{"formula": "Ca2MnO3", "sg": "No. 71", "xc": "WC", "largest atomic spin magnetic moment [Bohr magnetons]": 4.502}
{"formula": "GeSeTe3Zr", "sg": "No. 36", "xc": "PET-OMat-S+D3(BJ) (machine-learned potential)", "average volume per atom [Å³ per atom]": 27.5}
{"formula": "K3AlF6", "sg": "R-3", "xc": "SOGGA", "lowest optical phonon frequency at Γ (imaginary shown as negative) [1/cm]": 45.64, "direction-averaged optical dielectric constant": 1.987, "direction-averaged n(0)": 1.409, "birefringence (n_e − n_o)": -0.003, "lab value": "K3AlF6 (I41/a): refractive index = 1.377 (at 589 nm)"}
{"formula": "Au2GaPb2", "sg": "No. 36", "xc": "HSEsol", "density of electronic states g(E) within roughly 0.2 eV on either side of the Fermi level [states/eV per atom]": 0.239}